Computed values

Crystal & Space group & System & Theory & Electronic relative permittivity ε$_{el}$ provided to AMSET \\
\hline
tetragonal Cd$_5$TeS$_4$ & No. 82 & temperature: 600, bands: hse06, carriers: electrons, doping: 19 & perturbation theory (r²SCAN) & 6.0 \\
chalcopyrite CuGaSe2 & I-42d & temperature: 300, bands: hse06, carriers: electrons, doping: 19 & perturbation theory (r²SCAN) & 9.6 \\